First-principles data

Task: estimate the DFT (r2SCAN) result for the point defect Mn_{Hf} in HZO [Pc, #7] (spin-polarized, total moment 4 μB at charge state -1 and 5 μB at charge state -2) (remark: from an extrapolated curve; such barriers missed their lab check, and real ones can be far lower).
Answer: classical electron capture barrier at charge -1 from the configuration coordinate diagram 0.14 eV

Q: What does hybrid DFT (HSE06) give for B on Si's site next to F on O's site in alpha-quartz SiO2 [P3221] (charge -1, spin 1/2, about C1 symmetry, nucleus: Si with 3 O at 1.65 Å, with the most spin) (remark: this charge is never the stable one)?
A: The spin-up minus spin-down electron count in the atom's Voronoi cell is 0.632 electrons, the s contribution to the site's PAW-sphere spin magnetisation is 0.164 electrons, the integrated p spin density inside the atomic PAW sphere is 0.158 electrons and the d-orbital spin population in the atom's PAW sphere is 0.013 electrons.

Task: estimate the r²SCAN ΔSCF on r²SCAN+rVV10 geometries result for a Hf atom (in Cl3Hf; bonded to 3 Cl, and to 2 O of the surface) of the adsorbed product of the step HfCl4 → HfCl3* + Cl* on bare, unpassivated (1̄11) surface of the monoclinic polymorph of HfO₂ (coverage = 0.76/nm2) (remark: its lab check passed, but had no case like this; its calibration, in a metal, may not carry over; the product may have lower forms; less sure for a transition metal in a compound).
Answer: EB(Hf 4f7/2) (adsorbate-free surface E_vac = 0, calibrated to one experimental line) 22.23 eV

Task: estimate the DFT (r2SCAN) result for molybdenum [Im3̄m, #229] ([210] tensile deformation with full transverse and shear relaxation) (remark: this method missed its lab check).
Answer: theoretical tensile strength, taken at the first true-stress peak 27.1 GPa and theoretical strength as a fraction of the modulus of elasticity E 0.083

Q: What does rev-vdW-DF2//r²SCAN+rVV10 give for MoF6 adsorbed on bare rutile TiO2(110) (coverage 0.87 per nm², intact) (remark: not checked against measurements; the gap nearly closes, so it's sensitive to the cell and method; depends on the slab's thickness; at best metastable, as a reacted form is lower in r2SCAN+rVV10)?
A: The E_ads (negative for stable adsorption) is -0.58 eV.

Task: estimate the r²SCAN+rVV10 result for single In adatom on a free-standing pristine GaS monolayer (relaxed adsorbed position, 64 atoms per periodic cell of the sheet).
Answer: highest occupied molecular orbital (HOMO) energy with respect to the vacuum on the atom's side of the sheet -3.68 eV and LUMO energy relative to the vacuum level on the atom's side -3.35 eV

Q: What does PBEsol on r²SCAN geometries give for the point defect Ru_{Hf} in hafnium nitride [Fm3̄m, #225] (remark: not checked against measurements)?
A: The Ru impurity formation energy, referenced to bulk Ru and bulk Hf is 4.74 eV.

Q: What does transition-state theory on rev-vdW-DF2//r²SCAN+rVV10 give for the reaction Si2H6(g) → SiH3* + SiH3* (dissociative adsorption; SiH3 goes to the Si atom and SiH3 to the Ge atom) at the two atoms of one dimer (bare Si and bare Ge) on otherwise H-covered Si0.5Ge0.5(001)-2×1, strained to the lattice of Si (−2.0%) (2.36 nm² cell) (remark: r2SCAN+rVV10 missed its lab check on barriers; one random arrangement of the alloy)?
A: The log₁₀ of the first-order rate constant for reaction from the adsorbed state, in s⁻¹, at 800 °C is 8.9 and the log₁₀ of the first-order rate constant for reaction from the adsorbed state, in s⁻¹, at 1000 °C is 9.4.

Task: estimate the HISS result for a near-interface N dangling bond back-bonded to two Si and one Ga for Si₃N₄ on polar GaN faces (1.3 Å into the amorphous Si3N4 from interface 1, the Ga face, (0001), of GaN against Si3N4, total charge 0, reaction: N-H + H′2 → N-H′ + HH′) (remark: one path at one site in one model; an end point may not be fully relaxed; not checked against measurements).
Answer: IS energy vs. isolated neutral passivated site + H₂(g) 1.27 eV

Q: What does r²SCAN with HSE06 band edges give for the point defect N_{C} in carbon [Fd3̄m, #227] (remark: this method missed its lab check)?
A: The most positive stable charge state is 1 e and the lowest stable defect charge state is -1 e.

Task: estimate the optB88-vdW//rev-vdW-DF2 result for RuH(ads) on RuAl(100) with Al termination (remark: the same calculation in rev-vdW-DF2 missed its lab check).
Answer: reaction energy for formation from Ru(s) and H₂(g) 0.98 eV

Q: What does LAK give for AgCa [Cmcm, #63] (DFT-r2SCAN optimised structure, a0 < c0 < b0)?
A: The average carrier speed at the Fermi level is 7.23 ×10⁵ m/s.